Computed values

We ran r²SCAN+rVV10 on CaYbInS4 (space group Pnma) and found that its net moment is 0.00 μB/atom.
When NiFe(PO4)2 (space group R3) is calculated with r²SCAN+U, the elastic constant (C15) is 0.8 GPa.